Computed values

Task: estimate the HSE06 on r2SCAN geometries result for a Ga atom (bonded to 4 O; 3.36 Å from the defect) at interstitial H (charge +1; as a hydroxyl; nearest metals Zn at 2.4 Å, Zn at 2.5 Å, Ga at 2.6 Å, Zn at 2.7 Å and Ga at 3.4 Å) in amorphous Ga-Zn-O with Ga:Zn = 1:2 (remark: such values missed their lab check; a learned potential made the glass; includes a lasting rearrangement of the glass; the sign means little, as η is near 1).
Answer: ⁷¹Ga quadrupole coupling C_Q (eQV_zz/h) -20.4 MHz

Task: estimate the HSE06 result for Cl on As's site in luzonite Ga3AlAs4 (P-43m) (an ordered alloy).
Answer: most positive stable charge state 2 e and minimum stable charge q_min 0.00 e

Q: What does r2SCAN+rVV10 give for polar orthorhombic HfO₂ (space group Pca2_1) with 6.25% of the cations replaced by La and 6.25% by V (zero external stress, one special quasi-random Hf₂₈La₂V₂O₆₄ cell, domain-wall-free switching with interchange of the spacer and polar layers) (remark: not checked against measurements)?
A: The energy of the switched state relative to the initial state, with the dopant sites unchanged is 5.1 meV per formula unit and the spontaneous polarization Ps (half the switched charge along c) is 43.6 μC/cm2.

Q: What does r²SCAN give for a Hᵢ-Sn_Ga pair in ZB GaAs (q = 0)?
A: The ⟨q_Bader⟩ over 3 As atoms at 2.6 Å from the defect centre is -0.67 e, the ⟨q_Bader⟩ over 3 Ga atoms at 3.0 Å from the defect centre is 0.70 e, the ⟨q_Bader⟩ over 3 As atoms at 3.5 Å from the defect centre is -0.65 e, the Bader charge of one As atom 3.7 Å from the defect center is -0.67 e, the ⟨q_Bader⟩ over 4 Ga atoms at 4.3 Å from the defect centre is 0.67 e and the Bader charge of one As atom 4.7 Å from the defect center is -0.67 e.

Q: What does RPBE//r2SCAN+rVV10 give for the reaction O-W(NtBu)2(NMe2)* + H → O-W(NtBu)2* + HNMe2 (ligand's removal by a hydrogen atom; following O-H* + W(NtBu)2(NMe2)2 → O-W(NtBu)2(NMe2)* + HNMe2; the grafted W is bonded to one O of the surface) on (101) face of α-cristobalite (SiO₂) bearing 4.9 single silanols (≡Si–OH) per square nanometre (A_cell = 1.63 nm²) (remark: not checked against measurements; the surface has already gained unpaired spins)?
A: The ΔE_ads of the pre-reaction complex (negative when bound) is -0.42 eV.

Task: estimate the HSE06 ΔSCF on r2SCAN+rVV10 geometries result for a surface N atom (bonded to 3 Si; 2.1 Å below the adsorbate-free surface's top heavy atom) beside intact adsorbed acetic acid on beta-Si₃N₄ (10-10) (clean surface) (coverage = 0.76/nm2) (remark: its lab check passed, but had no case like this; at best metastable, as a reacted form is lower; a bond of the surface opens).
Answer: N 1s core ionization energy (relative to the vacuum level of the surface with no adsorbate, calibrated using one experimental peak) 403.09 eV and N 1s BE shift from the substrate signal -0.50 eV

Q: What does r²SCAN give for antipolar orthorhombic (Pbca) Hf0.5Zr0.5O2 with Be on 3.12% of the cation sites and compensating vacancies on 1.56% of the O sites (clamped to the polar phase's (111) plane at +2% biaxial strain, in its own lowest orientation, one quasi-random Zr16Hf15BeO63 cell) (remark: not checked against measurements)?
A: The ΔE vs. polar Pca21 film is 15.3 meV per formula unit.

Q: What does transition-state theory with Eckart tunneling on ωB97M-V//ωB97X-D3(BJ) give for the protonolysis reaction SiH(CH₃)₃(g) + CH₃SH(g) → Si(CH₃)₃(SCH₃)(g) + H₂(g) (remark: this method missed its lab check on rates)?
A: The log10 of the high-pressure-limit rate constant (cm³ molecule⁻¹ s⁻¹) at 100 °C is -40.3, the log10 of the high-pressure-limit rate constant (cm³ molecule⁻¹ s⁻¹) at 200 °C is -34.8, the log10 of the high-pressure-limit rate constant (cm³ molecule⁻¹ s⁻¹) at 300 °C is -31.2 and the log10 of the high-pressure-limit rate constant (cm³ molecule⁻¹ s⁻¹) at 400 °C is -28.6.

Q: What does r²SCAN give for an O atom (bonded to 2 Ga and 2 Zn; 2.71 Å from the defect) at interstitial H (charge -1; as H on metal; nearest metals Zn at 1.6 Å, Ga at 1.7 Å, Zn at 3.0 Å, Ga at 3.2 Å and In at 3.3 Å) in a-InGaZnO₄ obtained at a quenching rate of 3 K ps⁻¹ (remark: not checked against measurements; a learned potential made the glass; usually not the lowest form at this charge; without the cell's charged background, about 0.2 eV higher per unit of positive charge; with the core hole its sign may differ)?
A: The initial-state O 1s core-level binding energy shift relative to the O average in the defect-free film is 0.28 eV and the initial-state O 1s core-level binding energy shift relative to the same atom in the defect-free structure is 0.15 eV.

Q: What does PBEsol on HSE06 geometries give for Nb on Hf's site next to Sr on Hf's site in monoclinic HfO2 (P21/c) (charge 0, spin 1/2, about C1 symmetry, nucleus: Sr with 7 O at 2.33 to 2.47 Å, part of the defect, 2.37 Å from the atom with the most spin) (remark: this charge is never the stable one; the isotropic part lacks core polarization)?
A: The isotropic ⁸⁷Sr hyperfine coupling constant is -13.3 MHz and the axial hyperfine constant b(⁸⁷Sr) (with A∥ = a + 2b) is -5.84 MHz.

Q: What does DD-PBE0 on HSE06 geometries give for Co on Ti's site in anatase TiO2 (I41/amd) (charge -2, spin 3/2, about C2 symmetry, nucleus: Ti with 6 O at 1.83 to 2.00 Å, 3.76 Å from the atom with the most spin, mean of 2 alike) (remark: not checked against measurements)?
A: The ⁴⁷Ti QCC is -23.3 MHz.

Q: What does GGA-PBEsol give for isolated Ni_ad on Rh(111) (biaxial tension, ε = 3%) (remark: not checked against measurements)?
A: The hopping barrier along the easiest diffusion direction is 0.220 eV.

Q: What does r2SCAN + Kubo-Greenwood on PBEsol geometries give for randomly distributed substitutional Al on Si sites in NiSi (Pnma) (concentration 6% on the silicon sublattice, 3.1 per 100 sites overall, frozen ions, orientationally averaged) (remark: the extrapolation to zero broadening is over 20% unsure)?
A: The ρ_res is 6.7 micro-ohm cm and the residual electrical resistivity normalized by defect concentration is 2.1 μΩ cm per % of sites.

Task: estimate the LAK on r2SCAN geometries result for an H on metal at an O vacancy holding one H (charge +1) in amorphous In-Zn oxide (In:Zn = 1:2) (remark: such values missed their lab check, which had only other elements; a learned potential made the glass; some sites include a lasting rearrangement of the glass).
Answer: size of the quadrupole coupling C_Q of ²H, mean over the 6 sites where it's bonded to 2 Zn 0.056 MHz and size of the quadrupole coupling C_Q of ²H, mean over the 3 sites where it's bonded to 3 Zn 0.043 MHz

Q: What does HISS give for N_2O≡Al in place of N_2O≡Si• near the interface of Si₄O₅N₂ on Si(001) (1.9 Å into the a-Si₄O₅N₂ from interface 1) (remark: one site in one model; shallow levels aren't counted)?
A: The equilibrium charge state for any Fermi level position in the Si gap is 0.00 e.

Q: What does a mean-field microkinetic model on RPBE//rev-vdW-DF2 (worse than guessing on published processes) give for thermally activated ALD of Mo on molybdenum (111) with a MoO₂(2,4-pentanedionate)2 half-cycle followed by the H₂ half-cycle (doses: 10 Pa for 2 s then 100 Pa for 10 s, with 5 s purges, acac: acetylacetonate) (remark: this model missed its lab check; the precursor already loosens a ligand as it lands; the model has no sink for the precursor's carbon, so any that stays limits growth; no growth of Mo, with solid C favoured; that may be false, as this functional puts deposition too far uphill)?
A: The net Mo atom uptake per ALD cycle at 100 °C is 0.00 atoms/nm².